{"formula": "PH3 adsorbed on bare RuAl(110)", "case": "coverage 1.00 per nm², reacted: split into PH (on Ru) and 2 × H (on Ru), 2 P-H bonds opened", "xc": "vdW-DF2", "remark": "the same calculation in r2SCAN+rVV10 missed its lab check; other products may be lower", "reactive adsorption energy E_ads vs. gas-phase adsorbate (more negative = stronger binding) [eV]": -1.88}